Simulation summary

compound  space group  case  method  remark  result
Si$_{4}$CGe$_{3}$  P3m1  substitutional B impurity at the C site ($\mathrm{B_{C}}$), substitution level 1/4  PET-OMat-S (machine-learned potential)  -  energy of substitution -1.1 eV
Ga$_{3}$NP$_{2}$  Imm2  -  DFT (r2SCAN)  -  formation energy from the elements -0.4 eV atom⁻¹
Ba$_{2}$HfOS$_{3}$ (010)  Immm  10.0 Å thick  DFT-PBEsol  -  theoretical min. direct gap 1.750 eV
GeSi$_{5}$  C2  neutral Si antisite on the Ge site ($\mathrm{Si_{Ge}}$), supercell size: 48 atoms  hybrid DFT (HSE06)  -  theoretical maximum bandgap in the neighbourhood of the Fermi energy 1.100 eV; theoretical energy gap between occupied and unoccupied states 1.100 eV
K$_{2}$ZrTaO$_{6}$  Fm$\bar{3}$m  neutral Zr interstitial ($\mathrm{Zr_{i}}$), 40-site supercell, all Δμ = 0 relative to the elemental phases  DFT-PBEsol  -  formation energy E$_{f}$ -7.9 eV
V2SnO6  Cm  -  DFT (r2SCAN)  -  largest single-site spin moment (m$_{max}$) 0.905 μ_B
enargite-type Cu$_{3}$SbS$_{4}$  -  substitutional Ge impurity at the Sb site ($\mathrm{Ge_{Sb}}$), substitution level 1/4  r2SCAN+SOC  doubtful: it includes the strain energy of another functional's geometry  energy of substitution -1.0 eV
NbS$_{2}$  P$\bar{6}$m2  2D sheet, 1L  HSEsol  -  work function 6.4 eV
PtPd$_{12}$Sn$_{3}$  P4/mmm  neutral Pd monovacancy ($\mathrm{V_{Pd}}$) (site 3 of 5), supercell size: 32 atoms  DFT (r2SCAN)  -  avg. 1NN radial relaxation around the defect (+ outward, − inward) -0.041 angstrom; maximum displacement of a host atom from its unrelaxed position 0.070 angstrom
Ba2UCoO6  Fm-3m  -  DFT-PBEsol  doubtful  density of electronic states g(E) within roughly 0.4 eV on either side of the Fermi level 0.498 states/eV per atom; spin polarization near the Fermi level -63.16 %
MnRuIn$_{2}$Sn$_{2}$  P42$_{1}$2  -  DFT (r2SCAN)  -  density of electronic states g(E) within roughly 0.4 eV on either side of the Fermi level 0.499 states/eV per atom; spin polarization near the Fermi level -19.36 %; largest single-site spin moment (m$_{max}$) 3.426 μ_B
Pd$_{2}$Te  -  thin (001)-oriented layer, with a thickness of about 12 Å  DFT-PBEsol  -  work function 4.5 eV